Computed values

Formula; Space group; Method; g(E_F) [per eV per atom]
Y2Sc2Si2C; I4/mmm; DFT-r2SCAN; 0.060